{"compound": "[Pt(C3H4N2)2(H2O)2]²⁺ dissolved in water", "system": "square planar, singlet, ligand bound by 2 ring N, protonated at ring N ×2; ligand, in any protonation state: imidazole", "method": "ωB97M-V/SMD//B3LYP-D4 with no outer waters", "partial charge on Pt from IAO population analysis [e]": 0.86, "mean intrinsic atomic orbital charge per imidazole ligand [e]": 0.36, "average net charge per water ligand from IAO population analysis [e]": 0.21, "IAO partial charge of the most positively charged hydrogen atom [e]": 0.453}